First-principles data

## C on O's site with added F near the interface of amorphous HfO2 on amorphous InGaZnO4, 3.1 Å into the amorphous InGaZnO4 from interface 1
HSE06 results
remark: one site in one model; includes a wider rearrangement of the stack; an unsure charge correction; not checked against measurements
DFT reaction energy of passivation against F2 molecules, EF at mid-gap in amorphous InGaZnO4 (negative values exothermic): -2.06 eV
reaction energy of passivation by HF with release of 1/2 H2, Fermi level at midgap of amorphous InGaZnO4 (negative = exothermic): 0.84 eV

## N vacancy with added 2 F near the interface of pseudomorphic Al0.25Ga0.75N on GaN(0001), 1.6 Å from the Al0.25Ga0.75N/Ga-face GaN(0001) interface (interface 1), on the GaN side
HSE06 results
remark: one site in one model; not checked against measurements
final-minus-initial energy of the passivation reaction, exchanging atoms with molecular F2, at EF = Ev + Eg/2 of GaN: -6.57 eV
passivation reaction energy (negative if exothermic) from 2 HF, releasing H2 (Fermi level at mid-gap of GaN): -0.76 eV